DFT results

ordered Mg0.5Zn0.5Cl2 [P2/m] | PBE+D3(BJ) | K_0 24 GPa
Sn4Se3S [Pm-3m], on the lattice of Pb4Se3S | optB88-vdW | K_0 40 GPa
pyrite-type iridium dioxide | revPBE | K_0 291 GPa
Heusler VNi2Sn | PET-OMat-S (machine-learned potential) (remark: not the ground state) | K_0 153 GPa